DFT results

Task: estimate the r2SCAN+rVV10 result for the reaction BH* → B* + H* (decomposition of an adsorbed fragment; the group's H moves to a surface Ge atom that is three or more bonds from its site) bridging neighbouring atoms of two dimers in one row (Ge and Ge) on otherwise adsorbate-free Si(001)-(2×1) capped by one monolayer of Ge (2.36 nm² cell) (remark: the reference surface relaxed to a lower form; the surface rearranged as it relaxed).
Answer: TS distance between the H and Ge atoms that become bonded 1.67 Å, transition-state interatomic distance of the B–H bond broken in the reaction 2.34 Å and lower bound on the size of the imaginary frequency along the reaction coordinate at the TS 620 cm^-1